DFT results

Formula	Functional	Remark	Length of the breaking Mo-Cl bond in the transition state [Å]	Absolute value of the transition-state imaginary frequency, frozen slab [1/cm]	Total net Bader charge of the adsorbed species in the TS geometry [e]	ZPVE correction to the forward barrier height [eV]
Cl atom transfer from adsorbed MoOCl2 to the Si-terminated Mo3Si(110) surface, leaving MoOCl*	rev-vdW-DF2	the saddle is mainly another motion than the bond's breaking	2.75	45	-1.63	-0.02